DFT results

With MACE-MPA-0 (machine-learned potential), we obtain for Pb2Ga [I4/mmm] a frequency of the lowest Γ-point optical mode (negative values denote imaginary frequencies) of 27.93 1/cm.

Calculations on intermetallic AgCu [P4/mmm, no. 123] with PET-OMAD-S (machine-learned potential) yield a frequency of the lowest Γ-point optical mode (negative values denote imaginary frequencies) of 152.8 1/cm.

Calculations on YSc2InN4 [I4/mmm] (+2.25% shear strain between [110] and [001]) with DFT (PBEsol) yield a frequency of the lowest Γ-point optical mode (negative values denote imaginary frequencies) of 114.8 1/cm.

Calculations on BN [Fmm2] (-3.6% biaxial strain in the (010) plane, other dimensions held) with rev-vdW-DF2 yield a frequency of the lowest Γ-point optical mode (negative values denote imaginary frequencies) of 715.0 1/cm.

Calculations on Ti4Pt3NiSi8 [Pm] with PET-OMat-S (machine-learned potential) yield a frequency of the lowest Γ-point optical mode (negative values denote imaginary frequencies) of 57.76 1/cm.

Calculations on BAl3P2As2 [Pmm2] with DFT (PBE) yield a frequency of the lowest Γ-point optical mode (negative values denote imaginary frequencies) of 83.49 1/cm.

With DFT (PBEsol), we obtain for BiPS4 [I-4, no. 82] (cell parameters taken from InPS4) a frequency of the lowest Γ-point optical mode (negative values denote imaginary frequencies) of 32.58 1/cm.

With EAM (force field), we obtain for intermetallic TaW2 [I4/mmm, no. 139] a frequency of the lowest Γ-point optical mode (negative values denote imaginary frequencies) of 145.0 1/cm.

Calculations on NaSbTe2 [R-3m, no. 166] (+2.4% uniaxial strain parallel to [0001]) with DFT (PBEsol) yield a frequency of the lowest Γ-point optical mode (negative values denote imaginary frequencies) of 84.19 1/cm.

Calculations on Al2AsSb [P-4m2, no. 115] (+1% isotropic strain within the (001) plane) with DFT (PBE) yield a frequency of the lowest Γ-point optical mode (negative values denote imaginary frequencies) of 79.61 1/cm.

With CHGNet 0.3.0 (machine-learned potential), we obtain for alpha-LiBi a frequency of the lowest Γ-point optical mode (negative values denote imaginary frequencies) of 89.50 1/cm.

With DFT (PBE), we obtain for orthorhombic NaOH (remark: doubtful) a frequency of the lowest Γ-point optical mode (negative values denote imaginary frequencies) of -191.8 1/cm.

Calculations on Ag4OS [P-43m, no. 215] with r2SCAN meta-GGA yield a frequency of the lowest Γ-point optical mode (negative values denote imaginary frequencies) of 23.06 1/cm.

Calculations on VWO5 [I4mm] with MACE-MPA-0 (machine-learned potential) yield a frequency of the lowest Γ-point optical mode (negative values denote imaginary frequencies) of -276.6 1/cm.

With r2SCAN+rVV10, we obtain for lithium formate monohydrate (LiCH3O3) (-1.5% isotropic strain within the (001) plane) a frequency of the lowest Γ-point optical mode (negative values denote imaginary frequencies) of 43.54 1/cm.

Calculations on rock-salt ScN (+1.5% isotropic strain within the (001) plane) with DFT-LDA yield a frequency of the lowest Γ-point optical mode (negative values denote imaginary frequencies) of 265.1 1/cm.